Calculated properties

When the reaction Ru(PhEt)(Et-chd) → Ru(PhEt)* + Et-chd (Ru(PhEt)(Et-chd) = (1-ethyl-1,4-cyclohexadiene)(ethylbenzene)ruthenium) at a full inhibitor layer of acetic acid (bound by AcOH + OH* → C2H3O2* + H2O; 3.4 per nm²), less one molecule per cell, on a-SiO₂ with an OH site density of 4.1 sites/nm² (1.45 nm² cell, gas at 10 Pa) is calculated with transition-state theory on rev-vdW-DF2//r²SCAN+rVV10 (remark: not checked against measurements; from a constrained structure, not a true saddle; one patch of a glass that a learned potential made; the constraint may raise the top; the slab has a lower form; the true top may be higher; with estimated vibrations), the log10 of the reactive sticking coefficient at 250 °C is -25.2.